{"compound": "AgCrSnS3", "space_group": "Cmcm", "method": "r2SCAN and PBEsol+U", "clamped-ion dielectric permittivity ε(∞)": 13.6, "ionic dielectric constant ε_ion": 8.57, "refr. index": 3.68, "linear birefringence": 0.256, "sub-gap reflectivity R": 0.328, "electronic dipole polarizability [Å³ per formula unit]": 24.4}
{"compound": "thallium(I) trithiocarbonate (Tl2CS3)", "space_group": "C2/c, no. 15", "method": "r2SCAN and r2SCAN+rVV10", "clamped-ion dielectric permittivity ε(∞)": 7.16, "ionic dielectric constant ε_ion": 12.3, "refr. index": 2.67, "linear birefringence": 0.324, "sub-gap reflectivity R": 0.208, "electronic dipole polarizability [Å³ per formula unit]": 22.8}